| formula | case | functional | remark | result |
|---|---|---|---|---|
| β-Si₃N₄(0001) with mixed OH/NH termination (6.0 and 6.0 groups per nm², respectively) | tricarbonyl(trimethylenemethane)ruthenium adsorbed on a full inhibitor layer of bis(dimethylamino)dimethylsilane (bound by SiMe2(NMe2)2 + H* → SiC4H12N* + C2H7N; 2.0 per nm²), less one molecule per cell,, A = 1.50 nm² per cell | transition-state theory on HSE06-D3(BJ)//r²SCAN+rVV10 | not checked against measurements; the slab has a lower form; with estimated vibrations | Arrhenius parameter E_a of molecular desorption at 250 °C 0.69 eV; log10(k_des/s⁻¹) for molecular desorption at 150 °C 9.3; log10(k_des/s⁻¹) for molecular desorption at 250 °C 10.9; log10(k_des/s⁻¹) for molecular desorption at 350 °C 12.0 |
| methylated amorphous SiO₂ with 2.8 Si-CH₃/nm² and 1.4 OH/nm² (model of SiOCH) | HfCl4 adsorbed on a full inhibitor layer of acetic acid (bound by AcOH + OH* → C2H3O2* + H2O; 0.7 per nm²), A = 1.45 nm² per cell | transition-state theory on r²SCAN+rVV10 | not checked against measurements; one patch of a glass that a learned potential made; the slab may have a lower form; with estimated vibrations | Arrhenius parameter E_a of molecular desorption at 250 °C 0.99 eV; log10(ν_des / s⁻¹) for desorption of the intact molecule at 250 °C 17.1; log10(k_des/s⁻¹) for molecular desorption at 150 °C 5.3; log10(k_des/s⁻¹) for molecular desorption at 250 °C 7.6; log10(k_des/s⁻¹) for molecular desorption at 350 °C 9.1 |